Compound & Space group & System & Functional & Result \\
\hline
trigonal InAl₂As₃ (indium aluminum arsenide) & P3m1, No. 156 & using the GaAl₂As₃ cell parameters & GW (G0W0 from PBE) & theoretical minimum vertical band gap 2.103 eV \\
hexagonal SnReSe₄ (tin rhenium selenide) & P6̄m2, No. 187 & +1.2% shear deformation between [112̄0] and [11̄00] & rev-vdW-DF2 & theoretical band gap Eg 0.00 eV \\